DFT results

Formula; Space group; Case; Method; Remark; Substitution energy [eV]
TaTe4; C2/c; aluminum on the tantalum site, 1/6 substitution; optB88-vdW; doubtful: it includes the strain energy of another functional's geometry; 1.13
RhGa4Al; I4/mcm; Si substituting for Al, 1 in 4; HSE; -; 0.46
IrB3; P63/mmc; carbon on the boron site (6-fold site), 1/54 substitution; HSE; -; 2.52
wurtzite-stannite ZnCu2SiS4; -; tin on the zinc site, 1/4 substitution; r2SCAN+SOC; doubtful: it includes the strain energy of another functional's geometry; 2.00
HgK2Te2; Ibam; selenium on the tellurium site, 1/12 substitution; r²SCAN; -; -0.16
Ba2Zn4Ga3Ge; C222; Al substituting for Ga (5-fold site), 1 in 9; r2SCAN+rVV10; -; 0.42
Cs4HClBr2; P2/m; sulfur on the chlorine site, 1/4 substitution; SevenNet-l3i5+D3(BJ) (machine-learned potential); -; 2.45
MAX-phase GaTi2C; -; hafnium on the titanium site, 1/16 substitution; r2SCAN+SOC; -; 0.20
ZnAg5Sb; P4/mmm; lithium on the zinc site, 1/4 substitution; GGA-PBEsol; -; -0.38
PdSe2; P21/c; platinum on the palladium site, 1/12 substitution; rVV10; -; 0.00
NbTaY2O8; Cm; molybdenum on the tantalum site, 1/4 substitution; HSE; -; 4.15
K2HF; P4/mmm; Ba substituting for K (next to 4 F and 2 H), 1 in 16; GGA-PBEsol; -; 0.80